Calculated properties

strontium mononitride (SrN) (C2/m), (001) facet, 13.3-Å-thick slab
functional: HSE06
work function: 1.56 eV

Rh2In2Sn (P4/mbm), (100) facet, 7.1-Å-thick slab
functional: HISS+SOC
work function: 4.59 eV

RuRh2Co2Al5 (Cm), (010) facet, 4.1-Å-thick slab
functional: GAM
work function: 4.55 eV

NiAsS (Pca21), (010) surface, 16.8 Å film
functional: LDA
work function: 4.93 eV

RuRh3 (P6_3/mmc), (0001) facet, 8.6-Å-thick slab
functional: rev-vdW-DF2
work function: 5.54 eV

ordered WS0.5Te1.5 (Pm), ultrathin sheet, 2L
functional: r²SCAN+D3(BJ)
remark: doubtful
work function: 4.45 eV

Ni2SnSb (P-6m2), (11-20) facet, 9.8-Å-thick slab
functional: vdW-DF
work function: 4.43 eV

CaCu4P2 (P4_2/mnm), (001) facet, 9.4-Å-thick slab
functional: PBEsol
work function: 4.19 eV

HfAu5 (C2/m), (100) facet, 17.6-Å-thick slab
functional: r2SCAN
work function: 4.92 eV

SrCa2Al, (110) film, about 8 Å thick (on the ordered crystal's own axes), with La for the outermost Ca
functional: PBEsol
work function: 3.00 eV

Ru2IrSi3 (P4/mmm), (110) facet, 10.4-Å-thick slab
functional: r²SCAN+SOC
work function: 4.88 eV

ScIBr (P2_1/m), ultrathin sheet, 4L
functional: mBEEF
work function: 3.37 eV

Hf2GaN (R-3m), (11-20) surface, 6.4 Å film
functional: r2SCAN
work function: 3.36 eV

SrAgZnSi2 (I-4m2), (100) facet, 8.5-Å-thick slab
functional: PBEsol
work function: 3.72 eV

Zr2MoGe6 (C222), (001) facet, 20.6-Å-thick slab
functional: LDA
work function: 3.82 eV

Sc2PdCu2 (I4/mmm), (100) surface, 9.9 Å film
functional: HSE06
work function: 3.71 eV